Calculated properties

Within LAK ΔSCF on r2SCAN geometries, an O atom (neighbours Ga at 1.83 Å (which has 4 O), Zn at 1.88 Å (4 O), Zn at 1.92 Å (4 O); 3.75 Å from the defect) at an O vacancy (charge +2; the missing O was bonded to 1 Ga and 2 Zn; nearest metals Zn at 2.4 Å, Ga at 2.4 Å, Zn at 3.0 Å, Zn at 3.2 Å and Zn at 3.5 Å) in amorphous ternary oxide containing gallium and zinc in a mole ratio of 1 to 2 (remark: not checked against measurements; a learned potential made the glass; without the cell's charged background, about 0.2 eV higher per unit of positive charge) is found to have a core-level O 1s binding-energy shift (relative to its element's mean in the defect-free film) of -0.48 eV. Y on Al's site next to a vacancy of Al in wurtzite AlN [P63mc] (charge -1, spin 1, about Cs symmetry, nucleus: Al with 4 N at 1.86 to 1.89 Å, 1.86 Å from the atom with the most spin, mean of 2 alike) was studied in HSE06, where its quadrupole coupling eQVzz/h of ²⁷Al equals 3.38 MHz, its field-gradient asymmetry η equals 0.74, its net spin on the atom (in its Voronoi cell) equals -0.004 electrons, its net s spin on the atom (in its PAW sphere) equals -0.003 electrons, its net p spin on the atom (in its PAW sphere) equals -0.005 electrons and its net d spin on the atom (in its PAW sphere) equals 0.003 electrons. The etch step *HfF2 + HF(g) → *HfF2-F + H (on 1 O), where F is shared with Hf (HF splitting its H-F bond; once the site has reacted with 2 HF) on bare m-HfO₂(001) surface (cell area 1.06 nm²) was studied in HSE06-D3(BJ)//r2SCAN+rVV10 (remark: not checked against measurements; a barrierless path may exist; a higher saddle may lie on the way; a lower path may exist; the saddle covers only a later part of the step; the saddle may be that of another motion; the surface is metastable, as it has a lower form), where its activation barrier (from the adsorbed state) equals 0.40 eV and its transition-state energy (relative to the separated reactants) equals -0.07 eV. Within r2SCAN, an O atom (bonded to 3 In and 1 Zn; 3.29 Å from the defect) at an O vacancy (charge 0; the missing O was bonded to 3 In; nearest metals In at 1.8 Å, In at 1.9 Å, In at 2.2 Å, Zn at 3.4 Å and Zn at 3.5 Å) in amorphous ternary oxide containing indium and zinc in a mole ratio of 5 to 1 (remark: not checked against measurements; a learned potential made the glass; it may ionize in a larger cell; includes a lasting rearrangement of the glass; with the core hole its sign may differ) is found to have an initial-state O 1s binding-energy shift (relative to its element's mean in the defect-free film) of 0.34 eV and an initial-state O 1s binding-energy shift (relative to the same atom without the defect) of 0.05 eV.